Calculated properties

Crystal; Symmetry; Case; Functional; Largest long-lived d-shell local moment in the paramagnetic state [μ_B]; max. d-shell μ_inst [μ_B]; Effective mass enhancement
NbS2; P63/mmc; started as P63/mmc; PBEsol+DMFT; 0.256; 1.695; 1.144
Hf4RuN4; I4/m; -; PBEsol+DMFT; 0.529; 1.515; 1.635